DFT results

Y-substituted polar orthorhombic HfO₂ with Y on 6.25% of cation sites and 1.56% of the O sites vacant to compensate it, clamped to the polar phase's (111) plane at -3% biaxial strain, in its own lowest orientation, one quasi-random Hf30Y2O63 cell by r2SCAN+rVV10 (remark: not checked against measurements) → energy difference from the polar Pca2_1 film, E − E_film(Pca2_1) -2.2 meV per formula unit
the reaction Ru(tmm)(CO)3* → Ru(CH2C(CH)CH2)(CO)3* + H* on Ru(10-15) precovered with 8.9 O per nm², 1.69 nm² cell, tmm: trimethylenemethane by rev-vdW-DF2 (remark: the layer has a lower arrangement that the search missed; the layer rearranges into a higher form than its reference, and a lower one may exist; the search may have missed a lower arrangement of the layer; the barrier may be too low, as DFT didn't follow the whole path) → d(C–H) at the transition state for the bond being cleaved 1.23 Å, magnitude of the imaginary frequency at the transition state in the rigid-slab approximation 498 cm⁻¹, total net Bader charge of the adsorbed species in the TS geometry -0.61 e, change in forward activation energy on including zero-point energy -0.15 eV
single interstitial Ni atom in a-AlN, charge -1, Fermi level at mid-gap, mean over cells' lowest sites by r2SCAN+rVV10 on r2SCAN geometries (remark: not checked against measurements; a learned potential made the glass; charge or spin leaves the guest in some cells) → heat of solution relative to bulk Ni 1.97 eV, E_sol vs. isolated Ni atom -2.88 eV
amorphous indium gallium zinc oxide with an atomic ratio of In:Ga:Zn = 3:2:1, O atom (bonded to 1 In and 2 Ga; 2.18 Å from the defect) at an O vacancy holding one H (charge +1; as H on metal; the missing O was bonded to 1 In, 1 Ga and 2 Zn; nearest metals Ga at 1.9 Å, Zn at 2.3 Å, In at 2.5 Å, Zn at 2.6 Å and Ga at 3.2 Å) by r2SCAN (remark: such values missed their lab check; a learned potential made the glass; includes a lasting rearrangement of the glass) → ¹⁷O quadrupolar coupling constant C_Q -5.74 MHz, asymmetry parameter of the nuclear quadrupole interaction 0.82
C_i near the interface of nitrided SiO₂ with polar-face 4H-SiC, 0.4 Å into the 4H-SiC from interface 1, the Si face, (0001), of 4H-SiC against nitrided SiO2, bonded to 4 Si at charge +2, bonded to 4 Si at charge -2 by r2SCAN (remark: one site in one model; the defect moves or rebonds away from this site; the same calculation in HSE06 missed its lab check) → effective correlation energy U for defect charge q = 0 0.79 eV, effective correlation energy U for defect charge q = -1 0.62 eV
α-PdCl₂ (110) surface, ligand transfer Cl* + Zn(C2H5)2 → C2H5* + ZnCl(C2H5), which hands C2H5 to a top Pd atom (originally bonded to 4 Cl), 1.55 nm² cell by transition-state theory on rev-vdW-DF2//r2SCAN+rVV10 (remark: r2SCAN+rVV10 missed its lab check on barriers) → log10 of the first-order rate constant in s⁻¹ for reaction of the adsorbed reactant at 150 °C 5.2, log10 of the first-order rate constant in s⁻¹ for reaction of the adsorbed reactant at 250 °C 6.6, log10 of the first-order rate constant in s⁻¹ for reaction of the adsorbed reactant at 350 °C 7.6
one H atom on free-standing monolayer 1H-MoS2 with two S vacancies, one in each face and as close as they can be, where it lands by rev-vdW-DF2 on r2SCAN+rVV10 geometries → magnetic moment from the integrated net spin density 1 μ_B
anatase titanium dioxide, defect pair of nitrogen incorporated on the oxygen sublattice and yttrium incorporated on the titanium sublattice, charge +1, spin 1/2, about Cs symmetry, nucleus: Ti with 5 O at 1.84 to 2.12 Å and 1 N at 1.98 Å, 1.98 Å from the atom with the most spin by HSE06 → principal value of A(⁴⁷Ti) with the smallest magnitude 3.37 MHz, principal value of A(⁴⁷Ti) with the second-largest magnitude 3.60 MHz, largest-magnitude principal value of the ⁴⁷Ti hyperfine tensor 4.18 MHz, core correction A1c to the isotropic ⁴⁷Ti HFCC -1.41 MHz